formula, system, functional, remark, "C 1s binding energy (referenced to the vacuum level of the adsorbate-free surface, calibrated to one measured line) [eV]"
"SiO2(101) (α-cristobalite, single SiOH: 4.9 nm⁻²)", "C atom (bonded to 2 H, O and C; one of 4 alike) of intact adsorbed Hf(OEt)4, surface coverage 0.61 nm⁻²", r2SCAN ΔSCF on r2SCAN+rVV10 geometries, "its lab check passed, but had no case like this; at best metastable, as a reacted form is lower", 291.44